Formula & Space group & Theory & Volume [Å³ per atom] \\
\hline
TlInSiF6 & Fm-3m & r²SCAN+rVV10 & 16 \\